DFT-r2SCAN gives B31Fe56Sc13 amorphous alloy (remark: a learned potential made the glass) a harmonic vibrational heat capacity per unit mass at 500 K of 0.570 J/g·K and a harmonic vibrational heat capacity per unit mass at 600 K of 0.583 J/g·K.
r2SCAN+rVV10 gives a-As6Ge30Te64 (remark: a learned potential made the glass) a harmonic vibrational heat capacity per unit mass at 100 K of 0.181 J/g·K, a harmonic vibrational heat capacity per unit mass at 150 K of 0.205 J/g·K, a harmonic vibrational heat capacity per unit mass at 200 K of 0.215 J/g·K, a harmonic vibrational heat capacity per unit mass at 250 K of 0.221 J/g·K, a harmonic vibrational heat capacity per unit mass at 300 K of 0.224 J/g·K and a harmonic vibrational heat capacity per unit mass at 400 K of 0.227 J/g·K.
r2SCAN+rVV10 predicts that amorphous Al32Ta7Te61 oxide (remark: a learned potential made the glass) has a harmonic vibrational heat capacity per unit mass at 100 K of 0.185 J/g·K, a harmonic vibrational heat capacity per unit mass at 150 K of 0.265 J/g·K, a harmonic vibrational heat capacity per unit mass at 200 K of 0.327 J/g·K, a harmonic vibrational heat capacity per unit mass at 250 K of 0.375 J/g·K, a harmonic vibrational heat capacity per unit mass at 300 K of 0.411 J/g·K and a harmonic vibrational heat capacity per unit mass at 400 K of 0.460 J/g·K.
r2SCAN+rVV10 predicts that amorphous Si45Y35B20 oxide (remark: a learned potential made the glass) has a harmonic vibrational heat capacity per unit mass at 100 K of 0.231 J/g·K, a harmonic vibrational heat capacity per unit mass at 150 K of 0.352 J/g·K, a harmonic vibrational heat capacity per unit mass at 200 K of 0.449 J/g·K, a harmonic vibrational heat capacity per unit mass at 250 K of 0.528 J/g·K, a harmonic vibrational heat capacity per unit mass at 300 K of 0.592 J/g·K and a harmonic vibrational heat capacity per unit mass at 400 K of 0.686 J/g·K.